[r²SCAN] a-In-Zn-O (cation ratio In:Zn = 1:2), In atom (bonded to 5 O; 3.14 Å from the defect) at interstitial H (charge -1; as a hydroxyl; nearest metals Zn at 2.4 Å, Zn at 2.5 Å, In at 2.9 Å, Zn at 3.0 Å and In at 3.1 Å) (remark: such values missed their lab check, which had only other elements; a learned potential made the glass; it may ionize in a larger cell; metals trap two of the electrons, and in HSE06 such forms are almost never as stable as charge +1; includes a lasting rearrangement of the glass): C_Q (e²qQ/h) of ¹¹⁵In = 244 MHz, EFG asymmetry parameter η = 0.52
[ωB97X-D3(BJ)] the transition state of the gas-phase protolysis Ta(CH3)3(NH2)Cl + NH3 → Ta(CH3)3(NH2)2 + HCl, singlet path: breaking Ta–Cl bond length = 3.92 Å, Ta-Cl Mayer bond order (breaking bond) = 0.10, breaking H–N bond length = 1.38 Å, H-N Mayer bond order (breaking bond) = 0.34, distance between the Ta and N atoms of the bond being made = 2.13 Å, MBO of the forming Ta–N bond = 0.78
[HSE06 ΔSCF on r²SCAN+rVV10 geometries] bare (110) face of InAs, N atom (in C2H6N; bonded to 2 C, and to In of the surface) of the adsorbed product of the step SiMe3(NMe2) → SiMe3* + NMe2*, 0.64 nm⁻² coverage (remark: not checked against measurements; the product may have lower forms): XPS chemical shift of N 1s with respect to N bonded to 2 C and one Si in gaseous (dimethylamino)trimethylsilane = -2.26 eV
[r²SCAN on HSE06 geometries] beta-gallia in C2/m, Si_Ga-C_O pair, charge 0, spin 1/2, on the Ga site with 4 O at a mean 1.84 Å and the O site with 3 Ga at a mean 1.87 Å, about C1 symmetry, nucleus: C with 1 Si at 1.77 Å and 2 Ga at 1.89 to 1.94 Å, part of the defect and with the most spin (remark: in a test radical the isotropic part was over 25% off the all-electron value): isotropic HFCC for ¹³C = 142 MHz, axial component b of the carbon-13 hyperfine tensor (A∥ = a + 2b) = 70.9 MHz
[DD-r²SCAN] diamond cubic Si in Fd-3m, Sb on Si's site next to interstitial Si, net spin 0 μB at charge +3 and 1 μB at charge +2, in a metastable form at charge +2 (remark: the pair isn't bound at some charges): charge-state transition level (3+/2+) referenced to the VBM = 0.21 eV, charge-state transition level (3+/2+) under the CBM = 0.94 eV
[HSE06 ΔSCF on r²SCAN+rVV10 geometries] hydroxylated monoclinic ZrO2(-111) surface (4.5 bridging OH/nm²), F atom (bonded to Xe) of intact adsorbed XeF2, 0.75 nm⁻² coverage (remark: its lab check passed, but had no case like this; at best metastable, as a reacted form is lower; less sure, as electrons probably drifted into a level that the hole pulls down): F 1s core ionization energy (relative to the vacuum level of the surface with no adsorbate, calibrated using one experimental peak) = 690.01 eV
[HSE06] cubic Y2O3 in Ia-3, Hf on Y's site next to N on O's site, charge +1, spin 1/2, on the Y site with 6 O at a mean 2.28 Å, about C1 symmetry, nucleus: Y with 5 O at 2.24 to 2.33 Å and 1 N at 2.40 Å, 2.4 Å from the atom with the most spin: net unpaired spin inside the atomic Voronoi polyhedron = -0.003 electrons, N_s↑ − N_s↓ in the atom's PAW sphere = -0.001 electrons, local p-channel spin population (PAW-sphere projection) = -0.002 electrons, d-projected spin magnetization within the atom's PAW sphere = -0.004 electrons, f-electron spin density integrated over the atomic PAW sphere = 0.002 electrons
[RPBE + transition-state theory with a kT/h prefactor] vacant O site near the amorphous SiO2/monolayer MoS2 interface, 3.2 Å into the amorphous SiO2 from interface 1, total charge 0, reaction: Si-Si + H2O → Si-OH + H-Si (remark: one path at one site in one model; an end point may not be fully relaxed; may include a change elsewhere in the stack; not checked against measurements): log10(k_reverse [s⁻¹]) at 125 °C, incl. ZPE = -16.8, log10(k_reverse [s⁻¹]) at 400 °C, incl. ZPE = -4.4
[ωB97M-V/SMD//B3LYP-D4] the aqueous cleavage of the Si-N bond of SiF3-NHSiF3 (a cluster model of silicon nitride) by water (helped by H3PO4), 3 further explicit waters, etchant at 1 mol/L, associative path (remark: this method missed its lab check; the change with temperature is unreliable; ωB97M-V's Si-N barriers are far below those from measured etch rates): Gibbs free energy of activation ΔG‡ at 80 °C for the greatest climb from the reactants or any previously reached minimum = 44.9 kJ/mol, per-bond log10 TST rate (rate in s⁻¹) for 1 M etchant at T = 80 °C = 6.2, Gibbs free energy of activation ΔG‡ at 160 °C for the greatest climb from the reactants or any previously reached minimum = 60.2 kJ/mol, per-bond log10 TST rate (rate in s⁻¹) for 1 M etchant at T = 160 °C = 5.7
[PBEsol] hydroxylated α-cristobalite SiO2(101) (single silanols, 4.9 OH/nm²), band of the O-H stretch of hydrogen-bonded OH bonded to Si (one mode per cell) at the reacting site before the step Hf-O-H* + SiMe3(NMe2) → Hf-O-SiMe3* + HNMe2 (earlier: HfCl4 binds at O-H and loses Cl as HCl, then H2O replaces the grafted group's Cl with OH, releasing HCl (three times)), in-plane cell area of 1.6 nm²: mean bond length ⟨r⟩ of the stretching bonds = 1.007 Å
[r²SCAN] amorphous In-Ga oxide (In:Ga = 1:1), In atom (neighbours O at 2.10, 2.13, 2.14, 2.15 and 2.25 Å; nearest metal In at 3.17 Å; 7.23 Å from the defect) at an O vacancy holding one H (charge 0; as H on metal; the missing O was bonded to 2 In and 1 Ga; nearest metals Ga at 2.0 Å, In at 2.0 Å, In at 2.1 Å, In at 3.7 Å and Ga at 3.7 Å) (remark: a learned potential made the glass; it may ionize in a larger cell; this form is never the stable one in HSE06): N_s↑ − N_s↓ in the atom's PAW sphere = 0.004 electrons, l = 1 projected spin population in the atom's PAW augmentation sphere = 0.000 electrons, d spin density integrated over the atom's PAW sphere = 0.000 electrons
[rev-vdW-DF2//r²SCAN+rVV10] InF3(01-12), reaction In* + 3 F* + 2 CH3CN(g) → In vacancy + InF3(CH3CN)2(g) at a top In atom (originally bonded to 6 F), 1.17 nm² cell (remark: not checked against measurements): total reaction energy per atom removed = 2.73 eV